First-principles data

Task: estimate the r2SCAN+rVV10 result for Cl2 O2 Sc1 V1 (space group Pmm2, no. 25).
Answer: largest atomic spin magnetic moment 1.839 μ_B

Task: estimate the DFT-PBEsol result for Mg3 Nb2 O8 (space group R-3m, no. 166).
Answer: elastic tensor component C33 218.6 GPa, elastic tensor component C44 51.81 GPa, polycrystalline Poisson's ratio ν (Hill average) 0.291, longitudinal sound speed in the polycrystalline material 6.783 km/s, speed of sound (shear waves, polycrystal) 3.684 km/s and elastic-constant Debye temperature TD 535.4 K

Q: What does DFT (LDA) give for S2 Se3 Te1 Zr3 (space group P3m1, no. 156)?
A: The atomic volume is 24 Å3/atom.

Task: estimate the DFT-r2SCAN result for NiAu2In4 (space group R-3m).
Answer: electronic density of states near the Fermi level (within about 0.2 eV) 0.400 states/eV per atom

Q: What does PET-OMat-S (machine-learned potential) give for Hg2 Mg1 S1 Te2 (space group P3m1, no. 156)?
A: The minimum optical phonon frequency ω_min at the Γ point (imaginary modes negative) is 18.59 cm^-1.

Task: estimate the DFT-HSE06 result for RuPt5 (space group Cmmm).
Answer: electronic density of states near the Fermi level (within about 0.2 eV) 1.114 states/eV per atom

Task: estimate the LDA (VWN) result for Cu1 Mn2 Pd3 (space group P4/mmm, no. 123).
Answer: electronic density of states near the Fermi level (within about 0.4 eV) 0.496 states/eV per atom and largest atomic spin magnetic moment 3.524 μ_B

Q: What does LAK give for Pb5Ge2Si3 (space group R3m) (remark: doubtful: it includes the strain energy of another functional's geometry)?
A: The formation energy per atom is 0.3 eV atom⁻¹.

Q: What does DFT (LDA) give for NbCr2C2N (space group Amm2)?
A: The electronic density of states near the Fermi level (within about 0.4 eV) is 0.394 states/eV per atom.

Task: estimate the DFT-r2SCAN result for Ac1 K2 La1 S4 (space group P2/m, no. 10) (remark: doubtful).
Answer: average electron effective mass 0.68 m0

Q: What does r2SCAN+D3(BJ)-ATM give for InB3Sb2As2 (space group Amm2) (-4.5% biaxial strain in the (001) plane)?
A: The calculated energy gap is 0.0 eV.

Q: What does DFT-r2SCAN give for Cd2 Ga1 Na1 S3 Se1 (space group Cm, no. 8)?
A: The average electron effective mass is 0.19 m0.